## Sc3IrC4 (C2/m, #12), (111) facet
DFT-r2SCAN results
surface energy: 2.11 J/m2

## Zn4MnSe4S (Imm2, #44), (010) facet, another cut
DFT-r2SCAN results
surface energy: 0.44 J/m2

## Mn11Pd21 (P4/mmm), (111) surface
DFT-r2SCAN results
surface energy: 1.52 J/m2

## Na2NiSe2 (Cmc2_1, #36), (011) facet, no spin
DFT-r2SCAN results
remark: may be polar
surface energy: 0.50 J/m2